First-principles data

When a substitutional Lu impurity at the Ag site in monoclinic Ag₂CO₃ (25% Lu substitution) is calculated with DFT (r2SCAN), the calculated gap between the highest occupied and lowest unoccupied levels is 0.000 eV.
When the (100) surface of Ti2NiAl (I4/mmm) (6.2 Å film) is calculated with optPBE-vdW, the work function Φ is 4.26 eV.
We ran DFT (r2SCAN) on ZrNi₂In₅ (C2/m) and found that its N(E) within ~0.4 eV of E_F is 0.352 states/eV per atom.
When the (001) face of ZrF₄ (P2₁/c) (3.8 Å thin film) is calculated with DFT-PBEsol, the E_vac − E_VBM is 10.31 eV.